First-principles data

crystal & symmetry & method & result \\
\hline
YCo2RuC & P4/mmm & DFT-r2SCAN & ⟨q_Bader⟩(Y) 1.60 e; ⟨q_Bader⟩(Co) 0.00 e; ⟨q_Bader⟩(Ru) -0.39 e; ⟨q_Bader⟩(C) -1.22 e \\
AcUHfS6 & P-31c & r2SCAN+rVV10 & average Bader volume per Ac atom 25.7 Å3; average Bader volume per U atom 18.2 Å3; average Bader volume per Hf atom 12.3 Å3; average Bader volume per S atom 31.0 Å3 \\
GaMo4Se4S4 & F-43m & DFT-r2SCAN & average Bader volume per Ga atom 14.2 Å3; average Bader volume per Mo atom 13.4 Å3; average Bader volume per Se atom 25.0 Å3; average Bader volume per S atom 22.7 Å3 \\
Cu2HfTe3 & C2/m & DFT-r2SCAN & elastic modulus c11 91.1 GPa; elastic modulus c12 25.5 GPa; elastic modulus c13 23.5 GPa; elastic modulus c22 98.7 GPa; elastic modulus c23 29.8 GPa; elastic modulus c33 79.0 GPa \\
Sc6CO5 & C2/m & DFT-r2SCAN & EFG Vzz (C) 0.02 ×10²¹ V/m² \\
MnTaO4 & P2/c & r2SCAN+U & average Bader volume per Mn atom 7.9 Å3; average Bader volume per Ta atom 9.1 Å3; average Bader volume per O atom 12.2 Å3 \\
Cs4Zn2PbGe & Amm2 & DFT-r2SCAN & EFG Vzz (Zn) -12.7 ×10²¹ V/m²; EFG asymmetry parameter η at the Zn site 0.38; magnitude of e²qQ/h at the Zn site 37.4 MHz; maximum zinc nuclear quadrupole resonance (NQR) frequency 10.9 MHz; EFG Vzz (Pb) -6.82 ×10²¹ V/m²; EFG asymmetry parameter η at the Pb site 0.18 \\
La4Co2Cu & Cmcm & DFT-r2SCAN & mean atomic volume 26.3 Å³ per atom \\